{"compound": "oxygen vacancy in amorphous In–Ga–Zn–O (In:Ga:Zn = 5:1:3)", "method": "HSE06 (relaxed in HSE06)", "remark": "a learned potential made the glass; probably too shallow; leaves out levels buried in the valence band; some of its traps are shallow in r2SCAN, and may ionise in a larger cell", "σ of the occupied KS defect level over sites, charge 0 [eV]": 0.27}
{"compound": "V_O+H complex in a-SnZnO with Sn:Zn = 1:2", "method": "HSE06 (relaxed in HSE06)", "remark": "a learned potential made the glass; not checked against measurements; leaves out levels buried in the valence band; some of its traps are shallow in r2SCAN, and may ionise in a larger cell", "σ of the occupied KS defect level over sites, charge -1 [eV]": 0.50}
{"compound": "an O vacancy holding one H in amorphous In-W oxide (In:W = 5:1)", "method": "HSE06", "remark": "a learned potential made the glass; not checked against measurements; leaves out levels buried in the valence band; some of its traps are shallow in r2SCAN, and may ionise in a larger cell", "σ of the occupied KS defect level over sites, charge -1 [eV]": 0.39}